Calculated properties

Ir₂CoNiRh₂Al₈ (space group Imm2)
functional: MACE-MPA-0 (machine-learned potential)
vt (polycrystal): 3.322 km s⁻¹
ΘD (elastic): 452.1 K

Ta₃Mo₁₃ (space group Pm-3m)
functional: r2SCAN
remark: doubtful
vt (polycrystal): 3.193 km s⁻¹
ΘD (elastic): 421.7 K